r2SCAN ΔSCF on r2SCAN+rVV10 geometries gives a C atom (in C6H18N3Sn; bonded to 3 H and N; one of 6 alike) of the adsorbed product of the step Ge-H* + Sn(NMe2)4 → Ge-Sn(NMe2)3* + HNMe2 on Ge(100)-(2×1), with one H on each dimer atom (coverage 0.78 per nm²) (remark: its lab check passed, but had no case like this; the product may have lower forms) a binding energy Eb of the carbon 1s level with respect to the vacuum level of the surface without adsorbates (calibrated to one measured line) of 289.80 eV.
TASK predicts that the Ti_Si point defect near the Si4O5N2/Si(001) interface (distance to interface 2 = 1.5 Å, in a-Si4O5N2, nearest neighbors 1 × N, 3 × O) (remark: one site in one model; shallow levels aren't counted) has an equilibrium charge state for any Fermi level position in the Si gap of 0.00 e.
LAK on r2SCAN geometries predicts that an In atom (bonded to 6 O at 2.16 to 2.26 Å) in amorphous In-Ga-Zn-O (In:Ga:Zn = 1:3:2) (no defects, quench #8) (remark: such values missed their lab check, which had only other elements; a learned potential made the glass) has a ¹¹⁵In quadrupole coupling C_Q (eQV_zz/h) of -64 MHz.
PBEsol on r2SCAN+rVV10 geometries gives a shorted capacitor of polar (Pca21) ZrO2 (001) between W(110) electrodes (8 cation planes thick, bcc W strained to fit the film, abrupt single-domain model, polarization counted from cubic fluorite, with 1 O added for each outermost cation at its top interface, polarized toward the top interface) (remark: not checked against measurements) a top-contact Schottky barrier for electrons minus that of the stoichiometric contact of -0.56 eV.